Calculated properties

Within RPBE//rev-vdW-DF2, decomposition of adsorbed Hf(NH<sub>2</sub>)I<sub>2</sub> to adsorbed HfI<sub>2</sub> and adsorbed NH<sub>2</sub> on Hf/N-terminated HfN(100) is found to have an activation barrier relative to the adsorbed reactant of 1.07 eV. the surface step HCOOH* + F* → HCOO* + HF* on an Mo(110) slab carrying 7.1 preadsorbed F atoms per nm² (1.12 nm² cell) was studied in harmonic transition-state theory on RPBE//rev-vdW-DF2 (remark: the layer rearranges into a higher form than its reference, and a lower one may exist), where its lg(k<sub>f</sub>/s⁻¹) at 200 °C, site-normalised, unit coverages equals 8.5, its lg(k<sub>f</sub>/s⁻¹) at 300 °C, site-normalised, unit coverages equals 9.2 and its lg(k<sub>f</sub>/s⁻¹) at 400 °C, site-normalised, unit coverages equals 9.7. Within transition-state theory on rev-vdW-DF2//r2SCAN+rVV10, the etch step (*Si)SiH2F + HF(g) + H2O(g) → *SiH + H2O(g) + SiH2F2(g) (HF breaking the last Si-Si back bond, with H2O as the proton's relay) on H-covered Si(111) with one adatom bound to each topmost Si (1.15 nm² cell) (remark: r2SCAN+rVV10 missed its lab check on barriers) is found to have a log₁₀ of the surface reaction rate constant k (s⁻¹) from the adsorbed state at 25 °C of -6.2, a log₁₀ of the surface reaction rate constant k (s⁻¹) from the adsorbed state at 250 °C of 0.6 and a log₁₀ of the surface reaction rate constant k (s⁻¹) from the adsorbed state at 600 °C of 4.1. Within hybrid DFT (HSE06), Cr substituting for W adjacent to V_S in free-standing monolayer 2H-WS<sub>2</sub> (remark: the spin is unsure; may be a broken-symmetry spin state; such sites, shapes and spins missed their lab check) is found to have a M<sub>tot</sub> (spin only, q = +1) of 1 μ_B.